DFT results

| Crystal | Symmetry | Case | Functional | Remark | Result | observed |
|---|---|---|---|---|---|---|
| Zn5HgSe6 | P1 | - | HSE06+D3(BJ) | doubtful: it includes the strain energy of another functional's geometry | enthalpy of mixing ΔH_mix from the P3221 end members HgSe and ZnSe 20.72 meV per atom | - |
| chalcopyrite AGSe | I-42d, no. 122 | ruthenium dopant on a gallium site (Ru_{Ga}), 1 in 10 | vdW-DF2 | doubtful: it includes the strain energy of another functional's geometry | substitutional energy 2.37 eV | - |
| MgNbRuAl | F-43m, no. 216 | neutral aluminum antisite on the niobium site (Al_{Nb}), 32-atom cell | optB86b-vdW | - | theoretical widest band gap in the vicinity of the Fermi level 0.247 eV; theoretical gap between the highest occupied and lowest unoccupied levels 0.000 eV | - |
| ordered Ba0.5Sr0.25Ca0.25Se | P2/m, no. 10 | - | HSE06 | - | hole eff. mass (directional harmonic avg.) 0.525 m_0 | - |
| MnTe2 | Cmcm | neutral C interstitial, 24-atom cell | HISS | - | net magnetic moment of the simulation cell (spin only) 0.236 μ_B; largest single-site spin moment (m_max) 4.289 μ_B | - |
| molybdenum monoarsenide | P-6m2, no. 187 | (11-20) facet, 10.0 Å film | r2SCAN | - | surface energy σ 1.98 J/m2 | - |
| Ti2VO6 | Pnnm, no. 58 | (010) facet, 9.9 Å film | PBEsol | - | magnetic moment per atom 0.11 μB/atom | - |
| CaRhSb2 | P4/nmm, no. 129 | - | HSE06 | doubtful | DOS within ~0.2 eV of EF 0.469 states/eV per atom | - |
| CuAuSn | F-43m, no. 216 | - | r2SCAN+SOC | - | DOS within ~0.2 eV of EF 0.330 states/eV per atom; average electron speed at the Fermi level 12.37 10⁵ m/s | - |
| Lu2ZnO4 | C2/m, no. 12 | erbium dopant on a lutetium site (Er_{Lu}) (site 2 of 2), 1 in 8 | PBEsol | - | cell length a 13.13 Å; cell parameter along the b axis 3.446 Å; cell length c 9.609 Å; average distance from the impurity site to the 7 nearest atoms 2.310 Å; volume change per atom 0.514 % | - |
| Ba2In6Sn | P-3m1 | - | PET-OMat-S (machine-learned potential) | - | ΔHf -0.38 eV/atom | - |
| FePd7 | Fm-3m, no. 225 | neutral palladium-site vacancy (V_{Pd}) (next to 2 Fe and 10 Pd), 32-atom cell, Fe-rich | r2SCAN+rVV10 | - | defect formation energy 1.46 eV | - |
| ordered Pb2SnMgTe1.5S2.5 | P1, no. 1 | - | r2SCAN | - | average volume per atom 29.1 Å3/atom | - |
| tin(II) sulfide | P212121, no. 19 | (001) facet, 19.4 Å film | HISS | doubtful: the cells may differ in a second way, such as a distortion that only some of them made, so their differences needn't come from the stated change | E_vac − E_VBM 4.75 eV | SnS (Pnma): ionisation energy 4.71 eV (single crystal, 300 K, XPS) |
| Fe6Co4PdNi | P2/m | neutral N interstitial, 24-atom cell, from the pure elements | PET-OMat-S (machine-learned potential) | - | defect formation energy -0.04 eV | - |
| Sc3GeN | P4/mbm, no. 127 | (100) facet, 9.1 Å film | PBEsol | - | surface energy σ 1.54 J/m2 | - |
| AgCo3CuAl3 | P4mm | - | PBEsol+DMFT | - | largest local d moment surviving at long times in the paramagnet 1.399 μ_B; maximum instantaneous local moment of a d shell 1.770 μ_B; m*/m_band 3.492 | - |
| Pt2AuGa2 | P4/mbm, no. 127 | (100) facet, 7.4 Å film | LDA | - | DOS within ~0.2 eV of EF 0.339 states/eV per atom | - |
| VW5N6 | P-6m2, no. 187 | neutral tungsten-site vacancy (v_{W}) (site 3 of 3), 48-atom cell | PBEsol | - | DOS within ~0.4 eV of EF 0.407 states/eV per atom | - |
| SnSi8C | Cm, no. 8 | (010) facet, 7.4 Å film | SCAN | doubtful: it includes the strain energy of another functional's geometry | surface energy σ 1.29 J/m2 | - |
| LaCoIrGe2 | I-4m2, no. 119 | - | PBEsol | - | average volume per atom 17.5 Å3/atom | - |
| Ag2Ga2Se3Po | C2, no. 5 | arsenic dopant on a selenium site (As_{Se}) (site 1 of 2), 1 in 12 | r2SCAN | doubtful | net magnetic moment of the simulation cell (spin only) 0.334 μ_B; largest single-site spin moment (m_max) 0.083 μ_B | - |
| V3Ir | Fm-3m | (110) surface, 6.3 Å film | HSE06 | - | E_vac − EF 4.77 eV | - |
| Zr2NbBi | P4/mmm, no. 123 | (110) facet, 15.5 Å film | HSE03 | - | DOS within ~0.2 eV of EF 0.630 states/eV per atom | - |
| CoCu6Al | R-3m, no. 166 | (11-20) facet, 6.0 Å film | HSE06 | - | theoretical band-gap energy 0.00 eV | - |
| PdAu2Cu4Sn5 | P3m1, no. 156 | neutral palladium antisite on the copper site (Pd_{Cu}) (site 3 of 4), 36-atom cell, from the pure elements | r2SCAN | - | defect formation energy -0.42 eV | - |
| ordered Cs0.75Rb0.25Se3 | P1, no. 1 | - | HSE06 | - | ΔHf -0.59 eV/atom | - |
| Co3Ga2Al | P4/mmm, no. 123 | neutral cobalt antisite on the aluminum site (Co_{Al}), 24-atom cell, from the pure elements | PBEsol | - | defect formation energy 1.85 eV | - |
| TaMo | C2/m, no. 12 | (100) facet, 4.0 Å film | HISS | - | DOS within ~0.2 eV of EF 0.706 states/eV per atom | - |
| ErAgTe2 | P-421m, no. 113 | (001) facet, 9.4 Å film | PBEsol+U | - | magnetic moment per atom 0.73 μB/atom | - |
| In8N5P3 | Pm, no. 6 | gallium dopant on an indium site (Ga_{In}) (site 5 of 8), 1 in 16 | HSE06 | - | DOS within ~0.4 eV of EF 0.051 states/eV per atom | - |
| MgPtAs | F-43m | (110) surface, 6.4 Å film | LDA | doubtful: it includes the strain energy of another functional's geometry | surface energy σ 1.22 J/m2 | - |